DFT results

Q: What does HISS give for Ga2C (space group P6_3/mmc) (remark: without LO-TO splitting)?
A: The top zone-centre optical mode is 605 cm⁻¹.

Q: What does r²SCAN give for MgLiSc4 (space group P-1)?
A: The average volume per atom is 23.4 Å³ per atom.